1. La3SiBr3 [Pm-3m]: r2SCAN+rVV10 elongation of the crystal's equilibrium form 1, degree of flatness of the equilibrium particle shape 1, Wulff-averaged surface energy 0.571 J/m2, formation energy at a particle size of 5 nm -1.482 eV atom⁻¹
2. orthorhombic K3Au3Tl2 intermetallic [Cmcm, No. 63]: r2SCAN meta-GGA enthalpy of formation -0.29 eV atom⁻¹
3. Zn2Si2SbAs3 [C2], In on Si's site: a hydrogen-like model (on r2SCAN's band mass) (remark: a hydrogen-like estimate) acceptor ionisation energy (EA − EV) 0.02 eV, deepest defect level measured from the nearest band edge 0.02 eV
4. orthorhombic MnFeP2 (manganese iron phosphide) [Pmc21, No. 26]: r2SCAN meta-GGA largest local moment 2.03 μB, magnetic polarization J 0.00 T, magnitude of the spin polarisation P at the Fermi energy 0.00 %, ferromagnetic stabilization energy relative to the lowest competing magnetic order -63 meV per magnetic atom
5. hexagonal GdMgPt intermetallic [P-62m, No. 189], (11-21)-oriented surface: r2SCAN meta-GGA surface formation energy 1.09 J/m2
6. Ag2CdSnSe4 [I-4]: r2SCAN+rVV10 enthalpy of formation -0.39 eV atom⁻¹ [measured: Ag2CdSnSe4 (orthorhombic, Cmc21): formation enthalpy = -300.8 kJ/mol (298 K, EMF)]
7. tetragonal HfTaC (hafnium tantalum carbide) [I-4m2, No. 119], ISPIN = 1: r2SCAN meta-GGA enthalpy of formation -0.61 eV atom⁻¹
8. monoclinic TiS3 (titanium sulfide) [P21/m, No. 11], orbitals: S Ti: r2SCAN+D4 S p-projected share of the lowest unoccupied states of the isolated monolayer 9 %, Ti s contribution to the monolayer conduction band minimum 4 %, Ti d character at the conduction band minimum of the free-standing monolayer 81 %
9. Rh2CuZn3 [Cmmm]: RPBE E_ads(C) from RPBE 2.69 eV
10. Cd5Te4Se [I-4]: r2SCAN+rVV10 net magnetization 0.00 Bohr magnetons per atom
11. orthorhombic Mg3RhSn intermetallic [Cmcm, No. 63], (0 1 1)-oriented surface: GGA-PBEsol work function φ 3.47 eV
12. trigonal Nb3Se2 (niobium selenide) [P-3m1, No. 164]: r2SCAN+D4 enthalpy of formation -0.45 eV atom⁻¹
13. tetragonal Hf4AlP (hafnium aluminum phosphide) [I422, No. 97], (3 2 1)-oriented surface: r2SCAN+rVV10 surface formation energy 2.53 J/m2
14. Hf4PbC3 [P63/mmc]: r2SCAN meta-GGA atomic volume 15.2 A^3/atom
15. rhombohedral Sr24PaV15O64 (strontium protactinium vanadium oxide) [R3m, No. 160]: r2SCAN meta-GGA crystallographic density Dx 4.61 g/cm³, signed distance to the hull of all other phases (positive above) 31 meV per atom, cohesive energy (E_coh) 6.02 eV atom⁻¹
16. tetragonal Zr2Cu2Ga3 intermetallic [I4/mmm, No. 139]: r2SCAN meta-GGA bulk modulus B 113 GPa
17. half-Heusler YPdSb(1 0 0) surface: r2SCAN meta-GGA surface formation energy 1.11 J/m2
18. hexagonal W2N (tungsten nitride) [P63/mmc, No. 194], dilute Sc impurity: r2SCAN meta-GGA E_sol(Sc_W) -0.94 eV, heat of solution of scandium on the tungsten sublattice at the solubility limit 2.46 eV, relaxation volume of Sc on the W site 2.8 Å³
19. TaNbO4 [P21]: HSE06 hybrid DFT atomic volume 11.6 A^3/atom
20. monoclinic Y2Hf2N3 (yttrium hafnium nitride) [C2/m, No. 12]: r2SCAN meta-GGA crystallographic density Dx 9.03 g/cm³, signed distance to the hull of all other phases (positive above) 45 meV per atom, cohesive energy (E_coh) 6.72 eV atom⁻¹, total density of states (TDOS) at EF 0.29 per eV per atom
21. bixbyite In2O3 [Ia-3]: derived from HSE06, and from the study of self-trapping (r2SCAN, with the carrier's self-interaction removed), with any spin-orbit correction theoretical Eg (incl. any SOC shift) − STH level depth 1.48 eV
22. orthorhombic AgPtPS2(0 1 0) surface [Cmc21, No. 36]: r2SCAN meta-GGA VBM depth below vacuum 4.20 eV
23. Fe14AlGe [Cmmm]: r2SCAN meta-GGA enthalpy of formation -0.05 eV atom⁻¹
24. monoclinic Bi4Sb2S9 [C2/c, No. 15], sulfur vacancy (V(S)): the study of a defect in HSE06 (with r2SCAN+rVV10's lattice and size correction) donor level below the CBM (HSE06) 0.95 eV, deepest defect transition level measured from the nearer of the VBM and CBM (HSE06) 0.95 eV
25. HoPdSn [Pnma]: r2SCAN meta-GGA (remark: 4f moments left out) net magnetization 0.00 Bohr magnetons per atom
26. orthorhombic Ti2ZnAl3 intermetallic [Cmmm, No. 65]: r2SCAN meta-GGA crystallographic density Dx 4.33 g/cm³, signed distance to the hull of all other phases (positive above) 0 meV per atom, cohesive energy (E_coh) 4.03 eV atom⁻¹, total density of states (TDOS) at EF 0.48 per eV per atom
27. Y2ScN3 [P-3m1], interstitial H: the study of a defect in HSE06 (with r2SCAN's lattice and size correction) HSE06 formation energy of H_i⁺ at the VBM (H2 gas reference) -0.26 eV
28. orthorhombic RbAuTe (rubidium gold telluride) [Pmma, No. 51]: HSE06 hybrid DFT theoretical VBM–CBM gap 1.60 eV
29. hexagonal CuPbAs (copper lead arsenide) [P-6m2, No. 187], (0001)-oriented surface: RPBE ΔE_OOH* (RPBE) 3.42 eV
30. MgCuAs [Pnma]: GGA-PBEsol net magnetization 0.00 Bohr magnetons per atom
31. Ti2In2N [R-3m], (0001) surface, sites: 1: the study of adsorption in the RPA (on RPBE's orbitals and r2SCAN's structures) ΔE_ads of CO at the RPA level -0.04 eV
32. tetragonal CrNbO4 (chromium niobium oxide) [I41md, No. 109], neutral oxygen vacancy (V(O)): r2SCAN meta-GGA change in net magnetic moment per vacancy 0.00 μB